When Zn₈SeS₆O in No. 216 is calculated with MACE-MPA-0 (machine-learned potential), the shear modulus (Hill average) is 30.42 GPa, the Young's modulus (Hill average) is 79.60 GPa, the highest zone-centre vibration of the computed cell is 370.6 cm⁻¹, the energy of mixing from Zn4SeS3 and Zn4S3O in the P-43m structure is 21.97 meV/atom, the Poisson's ratio (Hill average) is 0.308 and the longitudinal speed of sound in a polycrystal is 5.041 km/s.
When TiNbP₂ in No. 44 is calculated with MACE-MPA-0 (machine-learned potential), the shear modulus (Hill average) is 100.1 GPa, the Young's modulus (Hill average) is 252.7 GPa, the Poisson's ratio (Hill average) is 0.263, the longitudinal speed of sound in a polycrystal is 7.509 km/s, the transverse speed of sound in a polycrystal is 4.261 km/s and the elastic Debye temperature is 568.5 K.
When Al₂InGa₉Se₃S₉ in No. 157 is calculated with MACE-MPA-0+D3(BJ) (machine-learned potential), the shear modulus (Hill average) is 22.58 GPa, the Young's modulus (Hill average) is 56.27 GPa, the highest zone-centre vibration of the computed cell is 416.9 cm⁻¹, the energy of mixing from InGa3SeS3 and AlGa3SeS3 in the P3m1 structure is -4.071 meV/atom and the Poisson's ratio (Hill average) is 0.246.
We ran rigid-ion Morse (force field) on TiGe₂O₆ in No. 5 and found that its shear modulus (Hill average) is 19.22 GPa, its Young's modulus (Hill average) is 25.79 GPa, its highest zone-centre vibration of the computed cell is 1036 cm⁻¹, its energy of mixing from GeO2 and TiO2 in the P3221 structure is 1.124 meV/atom, its Poisson's ratio (Hill average) is -0.329 and its longitudinal speed of sound in a polycrystal is 3.190 km/s.
We ran DFT-PBEsol on In₂GaAlAs₄ in No. 8 and found that its shear modulus (Hill average) is 32.92 GPa, its Young's modulus (Hill average) is 84.05 GPa, its Poisson's ratio (Hill average) is 0.276, its Vickers hardness (empirical estimate) is 4.971 GPa, its longitudinal speed of sound in a polycrystal is 4.554 km/s and its transverse speed of sound in a polycrystal is 2.531 km/s.
When Mg₆SiSn₂ in No. 71 is calculated with MACE-MPA-0+D3(BJ) (machine-learned potential), the shear modulus (Hill average) is 25.65 GPa, the Young's modulus (Hill average) is 66.58 GPa, the Poisson's ratio (Hill average) is 0.298, the longitudinal speed of sound in a polycrystal is 5.237 km/s, the transverse speed of sound in a polycrystal is 2.811 km/s and the elastic Debye temperature is 326.8 K.
We ran DFT-r2SCAN on Ca4Se3S in Pm-3m and found that its shear modulus (Hill average) is 34.69 GPa, its Young's modulus (Hill average) is 85.58 GPa, its energy of mixing from CaS and CaSe in the Fm-3m structure is 12.05 meV/atom, its Poisson's ratio (Hill average) is 0.234, its longitudinal speed of sound in a polycrystal is 5.338 km/s and its transverse speed of sound in a polycrystal is 3.148 km/s.
We ran DFT-PBEsol on rocksalt CdO and found that its shear modulus (Hill average) is 49.02 GPa, its Young's modulus (Hill average) is 132.3 GPa, its elastic constant C11 is 217.2 GPa, its elastic constant C12 is 110.6 GPa, its elastic constant C44 is 46.37 GPa and its Poisson's ratio (Hill average) is 0.349.